Calculated properties

formula	space group	theory	magnetic moment per atom [Bohr magnetons per atom]
Co₂NiSn	Fm-3m	DFT-PBEsol	0.61